Calculations on Y3Ru2Tl (P4/mmm) with r2SCAN yield a ħω_p (intraband, unscreened) of 5.29 eV, an energy of the lowest-lying plasmon of 11.31 eV, a plasmonic figure of merit −ε′/ε″ at 633 nm of 0.11, a solar absorptivity of the opaque material of 42 %, a T_lum (film thickness 10 nm) of 32 % and a hyperbolic bandwidth of 0.00 eV.
Calculations on Ta2MnFe3 (P63/mmc) with r2SCAN yield a ħω_p (intraband, unscreened) of 2.21 eV, a lowest of the three principal unscreened plasma energies of 1.63 eV, an energy of the lowest-lying plasmon of 20.55 eV, a plasmonic figure of merit −ε′/ε″ at 633 nm of 0.00, a solar absorptivity of the opaque material of 37 % and a T_lum (film thickness 10 nm) of 15 %.
Calculations on Sc2HfC2 (R-3m) with r2SCAN yield a ħω_p (intraband, unscreened) of 3.34 eV, a lowest of the three principal unscreened plasma energies of 1.29 eV, a solar absorptivity of the opaque material of 57 %, a T_lum (film thickness 10 nm) of 41 % and an avg. Im ε_inter for λ from 800 to 2500 nm of 14.
With r2SCAN, we obtain for Nb4AuSnC2 (P-6m2) a ħω_p (intraband, unscreened) of 3.72 eV, a lowest of the three principal unscreened plasma energies of 1.52 eV, an energy of the lowest-lying plasmon of 17.60 eV, a plasmonic figure of merit −ε′/ε″ at 633 nm of 0.11, a solar absorptivity of the opaque material of 40 % and a T_lum (film thickness 10 nm) of 27 %.
Calculations on La4SbPSe2 (P2/m) with r²SCAN+rVV10 yield a ħω_p (intraband, unscreened) of 3.67 eV, a lowest of the three principal unscreened plasma energies of 3.59 eV, an energy of the lowest-lying plasmon of 1.40 eV, an optical transparency window width ΔE above the plasmon of 0.31 eV, a solar absorptivity of the opaque material of 61 % and a T_lum (film thickness 10 nm) of 58 %.
With r2SCAN, we obtain for Cu2CdMnS4 (I-42m) a ħω_p (intraband, unscreened) of 2.19 eV, a lowest of the three principal unscreened plasma energies of 2.05 eV, an energy of the lowest-lying plasmon of 1.61 eV, an optical transparency window width ΔE above the plasmon of 0.73 eV, a solar absorptivity of the opaque material of 62 % and a T_lum (film thickness 10 nm) of 86 %.
Calculations on Ag4Au4Sn (I4/mmm) with r2SCAN yield a ħω_p (intraband, unscreened) of 6.83 eV, a lowest of the three principal unscreened plasma energies of 6.77 eV, a plasmonic figure of merit −ε′/ε″ at 633 nm of 1.8, a solar absorptivity of the opaque material of 22 %, a T_lum (film thickness 10 nm) of 37 % and a hyperbolic bandwidth of 0.00 eV.
Calculations on AgTeSe3 (C2/m) with r²SCAN+rVV10 yield a ħω_p (intraband, unscreened) of 2.75 eV, a lowest of the three principal unscreened plasma energies of 0.54 eV, an energy of the lowest-lying plasmon of 16.21 eV, a solar absorptivity of the opaque material of 62 %, a T_lum (film thickness 10 nm) of 40 % and a hyperbolic bandwidth of 0.89 eV.
Calculations on Hf3V4P4 (Immm) with r2SCAN yield a ħω_p (intraband, unscreened) of 2.47 eV, a lowest of the three principal unscreened plasma energies of 2.26 eV, an energy of the lowest-lying plasmon of 20.55 eV, a solar absorptivity of the opaque material of 43 %, a T_lum (film thickness 10 nm) of 21 % and a hyperbolic bandwidth of 0.00 eV.
Calculations on Sc4Rh2PtAu (R-3m) with r2SCAN yield a ħω_p (intraband, unscreened) of 6.18 eV, an energy of the lowest-lying plasmon of 12.06 eV, a plasmonic figure of merit −ε′/ε″ at 633 nm of 0.78, a solar absorptivity of the opaque material of 36 %, a T_lum (film thickness 10 nm) of 56 % and a hyperbolic bandwidth of 0.00 eV.
With r2SCAN, we obtain for Ba4Cu3Ag (Pmm2) a ħω_p (intraband, unscreened) of 3.14 eV, a lowest of the three principal unscreened plasma energies of 2.68 eV, an energy of the lowest-lying plasmon of 5.68 eV, a plasmonic figure of merit −ε′/ε″ at 633 nm of 0.73, a solar absorptivity of the opaque material of 42 % and a T_lum (film thickness 10 nm) of 48 %.
Calculations on MgHf5Zn6 (Immm) with r2SCAN yield a ħω_p (intraband, unscreened) of 2.70 eV, a lowest of the three principal unscreened plasma energies of 2.01 eV, an energy of the lowest-lying plasmon of 15.22 eV, a solar absorptivity of the opaque material of 44 %, a T_lum (film thickness 10 nm) of 20 % and a hyperbolic bandwidth of 0.00 eV.
With r2SCAN, we obtain for Fe3Al2Si (P63/mmc) a ħω_p (intraband, unscreened) of 2.06 eV, an energy of the lowest-lying plasmon of 19.63 eV, a solar absorptivity of the opaque material of 46 %, a T_lum (film thickness 10 nm) of 19 %, a hyperbolic bandwidth of 0.00 eV and an avg. Im ε_inter for λ from 800 to 2500 nm of 34.
Calculations on LaMg2Pt4Al (R-3m) with r2SCAN yield a ħω_p (intraband, unscreened) of 4.38 eV, a lowest of the three principal unscreened plasma energies of 3.59 eV, an energy of the lowest-lying plasmon of 13.23 eV, a plasmonic figure of merit −ε′/ε″ at 633 nm of 0.73, a solar absorptivity of the opaque material of 33 % and a T_lum (film thickness 10 nm) of 26 %.
Calculations on SrLa4Al5 (P4/mmm) with r2SCAN yield a ħω_p (intraband, unscreened) of 3.02 eV, a lowest of the three principal unscreened plasma energies of 2.57 eV, an energy of the lowest-lying plasmon of 11.83 eV, a plasmonic figure of merit −ε′/ε″ at 633 nm of 0.19, a solar absorptivity of the opaque material of 39 % and a T_lum (film thickness 10 nm) of 18 %.
Calculations on MgRh5Al4 (P4/mmm) with r2SCAN yield a ħω_p (intraband, unscreened) of 4.45 eV, a lowest of the three principal unscreened plasma energies of 4.09 eV, an energy of the lowest-lying plasmon of 19.30 eV, a plasmonic figure of merit −ε′/ε″ at 633 nm of 0.04, a solar absorptivity of the opaque material of 45 % and a T_lum (film thickness 10 nm) of 28 %.